Crystal, Space group, Case, Functional, Remark, Result
tetragonal Na₂BrI, #123, -, evGW0@r2SCAN, -, calculated bandgap 6.71 eV
LiSc2OsO6, P21/c, "+1.5% biaxial strain in the (001) plane, other dimensions held", HSE06, -, calculated bandgap 1.99 eV
orthorhombic PtCu, #65, -, PBEsol, -, calculated bandgap 0.00 eV
monoclinic Zn₂GaAl, #12, (001)-plane biaxial strain: -2.4%, HSE06, doubtful, ΔE vs. the undeformed cell 5.354 meV per atom
tetragonal Na₂TlPO₄, #121, -, HSE06, -, formation energy per atom -2.05 eV per atom
monoclinic Ag₂Cd₂InGa, #6, -, PBEsol+D3(BJ), -, density of states within about 0.2 eV of the Fermi energy 0.309 states/eV per atom
orthorhombic Hf₄Zr₂GaBi₂, #38, -, SCAN+rVV10, -, density of states within about 0.2 eV of the Fermi energy 0.340 states/eV per atom
orthorhombic Mo₅Sn, #65, at the lattice parameters of Ta₅Sn, r2SCAN, -, density of states within about 0.2 eV of the Fermi energy 1.022 states/eV per atom
monoclinic K₂AuCuSe₂, #12, (010)-plane biaxial strain: -0.75%, HSE06, -, calculated smallest valence-to-conduction band gap at the same k-point 2.403 eV; ΔE vs. the undeformed cell 0.777 meV per atom; avg. in-plane stress (+ = tension) -0.422 GPa
orthorhombic La₄Pt₂Pd₂As₃P, #25, -, HSE06, -, calculated bandgap 0.00 eV
La6SbPO6, Cm, -, PBEsol, -, electron effective mass 0.55 m0
tetragonal Sr₄CaZn, #123, -, r2SCAN+SOC, -, volume 44.5 Å3/atom